PBEsol gives ordered LiNbSe₁.₅S₀.₅ in P3m1, no. 156 (+3% uniaxial strain along [11-20]) a strain energy of 6.748 meV atom⁻¹ and a uniaxial stress (tension positive) of 4.118 GPa.
mBEEF gives Cd₂Fe₃Si in R3̄m, no. 166 (+2.4% biaxial strain in the (0001) plane) (remark: doubtful) a strain energy of 9.190 meV atom⁻¹.
r2SCAN-L gives wurtzite MgSe in P63mc (+2.4% biaxial strain in the (11-20) plane) a strain energy of 6.972 meV atom⁻¹ and a mean in-plane stress σ_∥ (positive = tensile) of 1.915 GPa.
PBEsol gives CsRbTe in P4/nmm, no. 129 (+1.5% biaxial strain in the (001) plane) a strain energy of 1.485 meV atom⁻¹ and a mean in-plane stress σ_∥ (positive = tensile) of 0.306 GPa.
PET-OMat-S+D3(BJ) (machine-learned potential) predicts that rutile SnO₂ in P4₂/mnm, no. 136 (-3% biaxial strain in the (110) plane, other dimensions held) has a strain energy of 39.05 meV atom⁻¹ and a mean in-plane stress σ_∥ (positive = tensile) of -18.15 GPa.
MACE-MPA-0 (machine-learned potential) gives InAl₂P₂As in I4̄m2, no. 119 (-4.5% biaxial strain in the (110) plane, other dimensions held) a strain energy of 56.72 meV atom⁻¹ and a mean in-plane stress σ_∥ (positive = tensile) of -9.376 GPa.
LDA predicts that Ge2S3Se in Pm (-2% biaxial strain in the (100) plane) has a strain energy of 9.407 meV atom⁻¹ and a mean in-plane stress σ_∥ (positive = tensile) of -3.895 GPa.
vdW-DF2 predicts that ZrPt₂S₂Se₄ in P3m1, no. 156 (+1.5% shear strain between [11-20] and [1-100]) has a strain energy of 0.762 meV atom⁻¹ and a shear stress of 0.649 GPa.
PBEsol gives ordered Ga₀.₅Al₀.₅As₀.₅Sb₀.₅ in Pmm2, no. 25 (-1.6% biaxial strain in the (001) plane) a strain energy of 4.063 meV atom⁻¹ and a mean in-plane stress σ_∥ (positive = tensile) of -1.601 GPa.
r²SCAN predicts that SrRu₂O₆ in P3̄1m, no. 162 (-1.6% biaxial strain in the (10-10) plane) has a strain energy of 2.617 meV atom⁻¹ and a mean in-plane stress σ_∥ (positive = tensile) of -2.040 GPa.
BEEF-vdW gives zinc-blende HgSe in F-43m (-1% biaxial strain in the (110) plane) a strain energy of 1.133 meV atom⁻¹ and a mean in-plane stress σ_∥ (positive = tensile) of -0.561 GPa.
PBEsol predicts that Sc₆CuAuIn₄ in I4/mmm, no. 139 (-3% biaxial strain in the (001) plane) (remark: doubtful) has a strain energy of 9.291 meV atom⁻¹.
r²SCAN predicts that ordered Mg₀.₂Zn₀.₈S₀.₂Se₀.₈ in I4̄m2, no. 119 (-1% uniaxial strain along [001]) has a strain energy of 0.339 meV atom⁻¹ and a uniaxial stress (tension positive) of -0.472 GPa.
PBEsol predicts that chalcopyrite CuInS₂ in I4̄2d, no. 122 (+2% biaxial strain in the (001) plane) has a strain energy of 3.609 meV atom⁻¹ and a mean in-plane stress σ_∥ (positive = tensile) of 1.391 GPa.
MACE-MPA-0 (machine-learned potential) gives Nb₄Mo₃Pt in Pmmm, no. 47 (+3% biaxial strain in the (001) plane) a strain energy of 29.42 meV atom⁻¹ and a mean in-plane stress σ_∥ (positive = tensile) of 8.730 GPa.
Tersoff (force field) gives GeSi₂ in P3̄m1, no. 164 (-0.5% biaxial strain in the (0001) plane) a strain energy of 0.678 meV atom⁻¹ and a mean in-plane stress σ_∥ (positive = tensile) of -1.046 GPa.